initially bare NiAl(110), after adsorbing 4.3 S per nm², 0.92 nm² cell by r²SCAN+rVV10 => mean net atomic charge (Bader) before modification, surface Al that gains 1 added S neighbours 1.51 e, mean net atomic charge (Bader) after modification, surface Al with 1 added S neighbors 1.82 e, avg. Al-Ni back bond length, surface before modification, intact bonds, surface Al with 1 added S 2.508 angstrom, mean interatomic distance along intact Al–Ni back bonds in the modified surface, for surface Al binding 1 added S 2.495 angstrom
amorphous HfO₂ with 6.7×10¹⁴ OH/cm², reaction [C2H5O]* + Hf(NMe2)4 → NMe2* + [C2H5O]Hf(NMe2)3 (Hf(NMe2)4 = tetrakis(dimethylamido)hafnium) at a full inhibitor layer of ethanol (bound by EtOH + OH* → C2H5O* + H2O; 5.9 per nm²), A = 1.19 nm², P = 10 Pa by transition-state theory on HSE06-D3(BJ)//r²SCAN+rVV10 (remark: not checked against measurements; from a constrained structure, not a true saddle; one patch of a glass that a learned potential made; with estimated vibrations) => Arrhenius parameter E_a for the rate constant from the adsorbed state at 250 °C 2.77 eV, lg(k/s⁻¹) for the reaction starting from the adsorbed state, 250 °C -19.2, log10 k_r (reverse reaction, k_r in s⁻¹) at 250 °C -7.2, base-10 logarithm of the reactive sticking coefficient, 250 °C -30.5
ZrO₂:Ni (Pca2₁, 9.38% cation-site substitution, 4.69% of O sites vacant for charge balance), stress-free, single Zr₂₉Ni₃O₆₁ special quasirandom structure, collective polarization reversal through the nonpolar tetragonal intermediate by PBEsol (remark: the same calculation in r2SCAN+rVV10 missed its lab check; probably an upper bound; real films switch at far lower fields) => intrinsic coercive field from the maximum slope of the switching path, forward 5.6 MV/cm, E_c,int from the path's maximum slope, backward direction 4.0 MV/cm
the reactant complex of the gas-phase ligand exchange Si(CH3)3(N(CH3)2) + SiH2Cl2 → SiCl(CH3)3 + SiH2ClN(CH3)2, singlet by ωB97X-D3(BJ) => d(Si–N) for the bond broken by the reaction 1.80 angstrom, Mayer bond order of the reaction's scissile Si–N bond 0.84, d(Si–Cl) for the bond broken by the reaction 2.07 angstrom, Mayer bond order of the reaction's scissile Si–Cl bond 1.07, Si–Cl distance (bond formed in the reaction) 3.50 angstrom, silicon-chlorine bond order from Mayer analysis for the bond that the reaction forms 0.03